Within r2SCAN meta-GGA, Ba1 O3 Rh1 Sr1 (space group C2/m) (T/K = 600) is found to have a heat-carrier mean free path (median) of 14 nm, a median velocity of the phonons responsible for heat conduction of 2.6 km/s and a thermal-conductivity-weighted median phonon lifetime of 5.1 ps.
Within HSE06 hybrid DFT, pyrochlore Dy2V2O7 is found to have an ε_inf of 5.53, a refractive index n of 2.35, a n_max − n_min of 0.000, a normal-incidence reflectance below the band gap of 0.163 and an electronic contribution to the polarizability of 17.9 Å³ per formula unit.